Calculations on a neutral V_{Ti} center in TiZnTe4 (P2/m, No. 10) (24-atom cell) with DFT (PBE) yield an electronic density of states near the Fermi level (within about 0.4 eV) of 0.486 states/eV per atom. Calculations on a Bi_{Nb} center (next to 3 C and 2 N) in Nb3VC2N2 (P-6m2, No. 187) (8.33% Bi) with DFT (PBE) yield an electronic density of states near the Fermi level (within about 0.4 eV) of 0.513 states/eV per atom.